Computed values

| Formula | Symmetry | System | Theory | Result |
|---|---|---|---|---|
| ThCs2Cl6 | P-3m1 | - | r²SCAN+rVV10 | mean on-site interatomic force constant (IFC) for Cs 21 N/m; mean on-site interatomic force constant (IFC) for Th 252 N/m; mean on-site interatomic force constant (IFC) for Cl 58 N/m |
| La2CuInS5 | Cmc21 | - | r²SCAN | 1D u_rms(La) at 0 K 0.036 Å; 1D u_rms(Cu) at 0 K 0.052 Å; 1D u_rms(In) at 0 K 0.040 Å; 1D u_rms(S) at 0 K 0.052 Å |
| ZnMnTi2O6 | R3 | at 600 K | r²SCAN+U | frequency at which the normalised accumulated lattice thermal conductivity for 100 nm crystallites reaches 50% 81 cm-1; frequency at which the normalised accumulated lattice thermal conductivity for 100 nm crystallites reaches 90% 330 cm-1 |
| Ca4P2O | I4/mmm | electrons | HSE06+SOC | maximum power factor divided by relaxation time at 300 K 2.8 ×10¹⁰ W/(m K² s); maximum power factor divided by relaxation time at 600 K 7.4 ×10¹⁰ W/(m K² s); maximum power factor divided by relaxation time at 900 K 13 ×10¹⁰ W/(m K² s) |
| Mg2B2O5 | P-1 | electrons | HSE06+SOC | Seebeck coefficient at 600 K and a carrier concentration of 1e+18 cm⁻³ -490 μV K⁻¹; Seebeck coefficient at 600 K and a carrier concentration of 1e+19 cm⁻³ -295 μV K⁻¹; Seebeck coefficient at 600 K and a carrier concentration of 1e+20 cm⁻³ -122 μV K⁻¹ |
| galaxite (manganese aluminum oxide) | - | - | r²SCAN+U | constant-volume specific heat capacity at 298 K 0.696 kJ/(kg K) |
| orthorhombic yttrium orthocobaltite | - | - | r²SCAN+U | 1D u_rms(Y) at 298 K 0.061 Å; 1D u_rms(Co) at 298 K 0.050 Å; 1D u_rms(O) at 298 K 0.068 Å |
| CuLa3GeSe7 | P63 | - | r²SCAN+rVV10 | pressure coefficient dω/dp of the highest optical phonon 3.6 cm-1/GPa; −d ln ω_max/d ln V 0.69; min. Grüneisen γ (modes ≥ 50 cm-1) 0.49; bulk modulus (K) 58 GPa |